| Crystal | System | Method | Remark | Vibrational frequency of He in the fixed host (lowest of three modes) [cm⁻¹] | Vibrational frequency of He in the fixed host (middle of three modes) [cm⁻¹] | Vibrational frequency of He in the fixed host (highest of three modes) [cm⁻¹] |
|---|---|---|---|---|---|---|
| additional He atom in a-WN | in one cell, at the highest saddle of the easiest endless path, with nearby atoms W 1.90, W 2.03, N 2.11, N 2.17 Å away | r²SCAN | a learned potential made the glass; no mode is imaginary here, as the unstable one also moves the host | 105 | 669 | 810 |